Relaxed structures from a DFT study of the reaction In(CH3)3(g) → In(CH3)2* + CH3* (dissociative adsorption; In(CH3)2 goes to the N atom and CH3 to the In atom) at two bonded surface atoms (bare In and bare N) on clean InN(11-20)

They can include metastable forms and reference structures, such as a clean host or a free molecule. Learned potentials proposed many of the starting structures, and made any amorphous part.

A slab (C3H25In41N40), relaxed in r2SCAN+rVV10 with the first 32 atoms held:
109
Lattice="12.2549 0 0 0 11.4112 0 0 0 27.5" pbc="T T F"
H 4.277 2.294 6
H 10.405 2.294 6
H 1.85 5.147 6
H 7.978 5.147 6
H 4.277 8 6
H 10.405 8 6
H 1.85 10.852 6
H 7.978 10.852 6
H 1.5 2.487 6.607
H 7.627 2.487 6.607
H 4.628 5.34 6.607
H 10.755 5.34 6.607
H 1.5 8.193 6.607
H 7.627 8.193 6.607
H 4.628 11.046 6.607
H 10.755 11.046 6.607
In 1.021 0 7.436
In 7.149 0 7.436
N 1.021 2.165 7.436
N 7.149 2.165 7.436
In 5.106 2.853 7.436
In 11.234 2.853 7.436
N 5.106 5.018 7.436
N 11.234 5.018 7.436
In 1.021 5.706 7.436
In 7.149 5.706 7.436
N 1.021 7.87 7.436
N 7.149 7.87 7.436
In 5.106 8.558 7.436
In 11.234 8.558 7.436
N 5.106 10.723 7.436
N 11.234 10.723 7.436
In 4.057 0.049 9.194
In 10.183 0.039 9.193
N 4.12 2.212 9.242
N 10.238 2.201 9.226
In 2.075 2.888 9.198
In 8.195 2.887 9.193
N 2.013 5.053 9.234
N 8.143 5.052 9.225
In 4.054 5.735 9.199
In 10.184 5.744 9.19
N 4.112 7.899 9.229
N 10.239 7.906 9.229
In 2.072 8.596 9.195
In 8.198 8.599 9.194
N 2.017 10.76 9.23
N 8.143 10.758 9.229
N 7.164 2.203 10.949
In 1.006 0.047 10.978
In 7.123 0.04 10.974
N 1.044 2.215 10.97
In 5.121 2.89 11.023
In 11.25 2.897 10.972
N 5.077 5.064 10.986
N 11.212 5.066 10.958
In 1.004 5.75 10.984
In 7.119 5.76 10.954
N 1.05 7.919 10.97
N 7.167 7.924 10.967
In 5.116 8.605 10.976
In 11.256 8.605 10.973
N 5.074 10.769 10.968
N 11.213 10.771 10.962
N 10.198 2.203 12.739
N 8.158 5.042 12.717
In 10.188 0.046 12.772
In 4.064 0.058 12.784
N 4.096 2.219 12.789
In 2.062 2.887 12.792
In 8.151 2.882 12.775
N 2.019 5.052 12.782
In 4.046 5.73 12.777
In 10.185 5.744 12.763
N 4.089 7.892 12.766
N 10.218 7.905 12.752
In 2.059 8.601 12.793
In 8.192 8.597 12.785
N 2.035 10.764 12.768
N 8.163 10.752 12.753
In 0.83 0.185 14.331
In 6.999 0.206 14.329
In 11.379 3.025 14.316
In 7.013 5.841 14.291
In 0.797 5.878 14.343
In 5.313 8.742 14.301
In 11.411 8.745 14.32
N 7.159 2.248 14.515
N 5.091 5.033 14.535
N 11.147 5.064 14.536
N 1.051 7.921 14.548
N 7.191 7.88 14.547
N 5.097 10.772 14.526
N 11.181 10.783 14.543
N 1.034 2.228 14.555
In 5.12 2.815 14.619
H 1.815 4.47 16.081
H 3.009 2.401 16.438
C 4.092 2.306 16.518
In 4.369 5.167 16.548
H 4.339 1.241 16.574
H 1.855 6.235 16.593
C 2.225 5.221 16.772
H 4.446 2.738 17.462
H 6.827 4.715 17.571
H 6.522 6.464 17.588
H 1.906 4.923 17.772
C 6.09 5.485 17.808
H 5.856 5.434 18.87
